Calculated properties

A chemically disordered alloy of SnₓZr₁₋ₓO₂ (x = 0.881) (P4₂/mnm) was studied in HSE06, where its calculated band gap with SOC equals 3.24 eV and its calculated band gap bowing parameter equals -0.98 eV.